| Crystal | System | Theory | Remark | NQCC C_Q for ¹⁷O [MHz] |
|---|---|---|---|---|
| InGaZnO<sub>4</sub> (amorphous) | O atom (bonded to 2 In, 1 Ga and 1 Zn at 1.89 to 2.29 Å), defect-free, melt-quenched sample 7 | HSE06 on r2SCAN geometries | such values missed their lab check; a learned potential made the glass | 2.98 |